Computed values

o-HfO$_{2}$ (space group Pca2$_{1}$, #29), vacancy–hydrogen complex ($\mathrm{V_{Hf}}$–$\mathrm{H_{i}}$) by PBE0 (remark: the host may rearrange around v_Hf–H_i(+1); v_Hf(0) can rearrange into a lower defect; the host may rearrange around v_Hf(0); v_Hf can rearrange into a lower defect) -> binding energy (positive if they attract) (v_Hf(0) + H_i(+1) → v_Hf–H_i(+1)) 1.38 eV
HfZrO4 (space group Pc), vacancy of O next to a vacancy of Zr, an ordered alloy by HSE06 (remark: the host may rearrange around v_O–v_Zr(+1); the host may rearrange around v_Zr(-1); v_Zr can rearrange into a lower defect) -> binding energy (positive if they attract) (v_O(+2) + v_Zr(-1) → v_O–v_Zr(+1)) 1.67 eV
α-Al2O3 (space group R-3c), C on Al's site next to Y on Al's site by HSE06 (remark: C_Al–Y_Al(-5) can rearrange into a lower defect; C_Al–Y_Al(-5) has rearranged away from the named sites; the host may rearrange around C_Al–Y_Al(-5); C_Al–Y_Al(-5) may not be converged; the host may rearrange around C_Al(-3)) -> binding energy (positive if they attract) (C_Al(-3) + Y_Al(0) + 2 e⁻ → C_Al–Y_Al(-5)) 3.92 eV
alpha-quartz SiO$_{2}$ (space group P3$_{2}$21, #154), magnesium–sodium complex ($\mathrm{Mg_{Si}}$–$\mathrm{Na_{i}}$) by r2SCAN (remark: the host may rearrange around Mg_Si–Na_i(+1); the host may rearrange around Mg_Si(0)) -> binding energy (positive if they attract) (Mg_Si(0) + Na_i(+1) → Mg_Si–Na_i(+1)) 0.86 eV